First-principles data

Q: What does PBE give for Mo3InTe3 in P63/m?
A: The lowest zone-center optical phonon frequency (negative if imaginary) is 28.44 cm⁻¹.

Task: estimate the r2SCAN result for a 2D form of tetragonal PbSnO2 in No. 99 (2L) (remark: doubtful).
Answer: valence band maximum below the vacuum level 2.95 eV